Computed values

* a-WO₃ with 4.1 OH/nm² (W native oxide model), bis(ethylcyclopentadienyl)ruthenium adsorbed on a full inhibitor layer of acetic acid (bound by AcOH + OH* → C2H3O2* + H2O; 3.4 per nm²), less one molecule per cell,, 1.46 nm² cell: r2SCAN+rVV10 (remark: not checked against measurements; its electronic state is in doubt; one patch of a glass that a learned potential made) molecular adsorption energy (negative if bound) -1.00 eV
* bare Cu(111), RuO4 adsorbed on a full inhibitor layer of pivalic acid (bound by tBuCOOH → C5H9O2* + ½ H2; 3.4 per nm²), less one molecule per cell,, 1.48 nm² cell: optB88-vdW//r2SCAN+rVV10 (remark: not checked against measurements; the inhibitors move aside, over an unknown barrier) molecular adsorption energy (negative if bound) -3.21 eV
* bare TiN(100), MoCl5 adsorbed on a full inhibitor layer of butyltrihydroxysilane (bound by Si(nBu)(OH)3 → SiC4H11O3* + ½ H2; 5.6 per nm²), less one molecule per cell,, 1.78 nm² cell: rev-vdW-DF2//r2SCAN+rVV10 (remark: not checked against measurements; the adsorbed precursor is ionized, so this holds only at about one per cell) molecular adsorption energy (negative if bound) -1.21 eV
* clean W(110) surface, HfI4 adsorbed on a full inhibitor layer of butanethiol (bound by BuSH → C4H9* + S* + ½ H2; 2.7 per nm²), 1.48 nm² cell: rev-vdW-DF2//r2SCAN+rVV10 (remark: not checked against measurements) molecular adsorption energy (negative if bound) -0.63 eV
* clean Mo(110) surface, triethylaluminium adsorbed on a full inhibitor layer of aniline (bound by aniline → C6H6N* + ½ H2; 2.6 per nm²), less one molecule per cell,, 1.54 nm² cell: optB88-vdW//r2SCAN+rVV10 (remark: not checked against measurements) molecular adsorption energy (negative if bound) -1.88 eV
* bare Ru(0001), tetrakis(dimethylamido)titanium adsorbed on a full inhibitor layer of acetylacetone (enol) (bound by Hacac → C5H7O2* + ½ H2; 2.5 per nm²), 1.57 nm² cell: rev-vdW-DF2//r2SCAN+rVV10 (remark: not checked against measurements) molecular adsorption energy (negative if bound) -0.78 eV
* amorphous SiO₂ with 4.1 OH/nm², 1,3-diisopropylimidazol-2-ylidene adsorbed, 1.45 nm² cell: r2SCAN+rVV10 (remark: not checked against measurements; one patch of a glass that a learned potential made; the slab has a lower form) molecular adsorption energy (negative if bound) -1.64 eV
* amorphous HfO2 with 6.7 OH per nm², (cyclopentadienyl)tris(dimethylamido)hafnium adsorbed on a full inhibitor layer of pyrrole (bound by pyrrole + OH* → C4H4N* + H2O; 3.3 per nm²), 1.19 nm² cell: ωB97M-V//r2SCAN+rVV10 (remark: not checked against measurements; one patch of a glass that a learned potential made) molecular adsorption energy (negative if bound) -1.18 eV